r2SCAN+rVV10 predicts that PbCdSe2 (P3m1) has an electron effective mass of 0.36 electron masses.
PBEsol gives orthorhombic WRuP2 (Pmn21, no. 31) (+3% shear strain between [100] and [001]) a mean distance to the nearest neighbour of 2.431 Å, a shortest distance from W to its first shell of neighbours of 2.439 Å and a longest distance from W to its first shell of neighbours of 2.483 Å.
LAK gives hexagonal Ta2InC (P63/mmc, no. 194) a density of states within about 0.2 eV of the Fermi level of 0.403 states/eV per atom.
MEAM (force field) gives orthorhombic Mn3CoNi4 (Cmmm, no. 65) (+1.6% biaxial strain in the (001) plane, other dimensions held) (remark: doubtful: it relaxed to a cell whose proportions differ from the given one's by over 8%) an energy relative to the unstrained cell of 6.895 meV/atom and a mean in-plane stress, positive in tension of 5.756 GPa.